Computed values

Q: What does DD-PBE0 on HSE06 geometries give for a substitutional copper impurity at the yttrium site (Cu_Y) in cubic yttrium oxide (charge 0, spin 1, on the Y site with 6 O at a mean 2.28 Å, about S6 symmetry, nucleus: O with 1 Cu at 2.13 Å and 3 Y at 2.28 to 2.32 Å, 2.13 Å from the atom with the most spin, mean of 6 alike)?
A: The isotropic hyperfine parameter a for ¹⁷O is -22.5 MHz, the ¹⁷O anisotropic HFCC A_aniso (A∥ = A_iso + 2A_aniso) is -13.7 MHz, the oxygen-17 quadrupole coupling constant (QCC) is -4.86 MHz and the net unpaired spin inside the atomic Voronoi polyhedron is 0.163 electrons.